PET-OMat-S (machine-learned potential) predicts that alpha-MoB₂ (#191) has an energy relative to the P63/mmc phase of 142.1 meV atom⁻¹.
GGA-PBEsol predicts that a sheet of CuGaBr4 (+1% biaxial strain in its plane) has an electron affinity of 4.63 eV.
revPBE predicts that rhombohedral B₄Ge (#166) has a ΔHf of 0.32 eV/atom.
r²SCAN predicts that monoclinic In₄CdZnSe₈ (#5) has an average electron effective mass of 0.15 mₑ.
SevenNet-0 (machine-learned potential) gives rhombohedral Sn₃VS₇Te (#160) a lowest zone-center optical phonon frequency (negative if imaginary) of 42.06 cm^-1.
vdW-DF-cx gives hexagonal AlSc₂Sb₃ (#187) a ΔHf of -0.55 eV/atom.
r²SCAN predicts that orthorhombic AlMnMgO₄ (#74) has a max. atomic spin moment ms of 3.710 μB.
PBE+D3(BJ) gives Sn2S3Te (C2) (at 0.5 GPa) a calculated E_gap of 1.40 eV.
r²SCAN predicts that monoclinic LaKSiS₄ (#11) (-1.5% uniaxial strain along [100]) has an average volume per atom of 25.8 Å3/atom.
PBE+D3(BJ) gives monoclinic AgP₂TaSe₆ (#5) a calculated density of 5.906 g/cm3, an average nearest-neighbor distance of 2.349 Å, an a-axis length of 6.220 Å, a lattice parameter b of 11.88 Å, a cell length c of 6.531 Å and a conventional-cell β of 106.1 °.
MACE-MPA-0 (machine-learned potential) gives rhombohedral Fe₂BiScO₆ (#146) (-1.5% biaxial strain in the (0001) plane) an E(ε) − E(0) of 4.894 meV atom⁻¹ and an average in-plane stress (tensile positive) of -4.223 GPa.
GGA-PBE predicts that trigonal In₅Ag₉ (#156) has a mean density of states in a window of roughly ±0.4 eV centred on EF of 0.353 states/eV per atom.